We ran DFT-PBEsol on Sc₄P₂SbAsO₁₆ [Immm, no. 71] and found that its volume per atom is 10.4 A^3/atom.
When the (100) surface of BaAg2Ge2 [I4/mmm] (4.6 Å film) is calculated with DFT-HSE06, the electronic DOS in a window of about ±0.2 eV centered on the Fermi energy is 0.565 states/eV per atom.
When Ba₃Sr₃Ca (0001) [P6₃/m, no. 176] (13.7 Å slab) is calculated with DFT-HSE06 (remark: doubtful: it includes the strain energy of another functional's geometry), the surface energy γ is 0.34 J/m2.
We ran r2SCAN+D3(BJ)-ATM on a bismuth dopant on a phosphorus site in BeGePAs [I2₁2₁2₁, no. 24] (site fraction 1/16) and found that its substitution energy is 1.66 eV.
When Cs2LiAgCl4 [P4mm] is calculated with rVV10, the ΔEf is -1.77 eV atom⁻¹.
When paramontroseite VO2 [Pnma] is calculated with r2SCAN+rVV10, the net magnetization is 0.33 μB per atom.
When a (101) slab of Ti₃RuZn₂ (film thickness ~9 Å, {310}-oriented with respect to the parent cubic axes, Zr in place of the outermost Ti) is calculated with HSE12s, the calculated energy band gap is 0.00 eV.
When As substituting for Co in fluorite-type CoSi2 [Fm-3m] (1 in 8) is calculated with DFT-HSE06, the electronic DOS in a window of about ±0.4 eV centered on the Fermi energy is 0.157 states/eV per atom.
We ran HSEsol on CrTiCN [P4mm, no. 99] and found that its calculated energy band gap is 0.00 eV.
We ran DFT-HSE06 on CaInO₂Cl (100) [C2/m, no. 12] (5.4 Å slab) and found that its ⟨dNN⟩ is 2.229 Å, its distance between the top and bottom atomic planes of the slab is 3.913 Å and its shortest interatomic contact is 2.073 Å.
When ZnAl₂O₄ spinel [Fd-3m, no. 227] is calculated with GW (G₀W₀@r2SCAN), the calculated largest Eg near the Fermi energy is 6.829 eV and the calculated occupied-unoccupied gap is 6.829 eV.
We ran DFT-HSE06 on CuO [P4₂/mmc, no. 131] (remark: doubtful: a missing or small moment may come from starting with too little spin, or none) and found that its electronic DOS in a window of about ±0.4 eV centered on the Fermi energy is 0.386 states/eV per atom.
We ran HISS on Ti₂MoSb (110) [P4/mmm, no. 123] (7.2 Å slab) and found that its vacuum work function is 4.41 eV.
We ran DFT-HSE06 on a lithium dopant on a vanadium site in A15 V₃Pd (site fraction 1/24) and found that its electronic DOS in a window of about ±0.4 eV centered on the Fermi energy is 0.793 states/eV per atom.
When Sc₄Ir₂Pt (10-11) [R-3m, no. 166] (11.5 Å slab) is calculated with r2SCAN-L, the vacuum work function is 2.99 eV.
We ran mBEEF on SrLa₃MgIn₃ [R3m, no. 160] (remark: doubtful: it includes the strain energy of another functional's geometry) and found that its ΔEf is -0.49 eV atom⁻¹.